Calculated properties

Q: What does DFT-PBE give for YTaVB6 [P6mm]?
A: The computed band gap is 0.00 eV.

Task: estimate the DFT-r2SCAN result for Lu3Zn2Ga3WO14 [P321].
Answer: formation energy -2.50 eV per atom

Task: estimate the DFT-HSE06 result for BiOF [Ccc2].
Answer: computed band gap 5.04 eV
As measured, BiOF (P4/nmm) has a band gap of 3.6 eV (approximate value).

Task: estimate the DFT-r2SCAN result for LiBrO3 [R3m].
Answer: net magnetic moment 0.00 μB per atom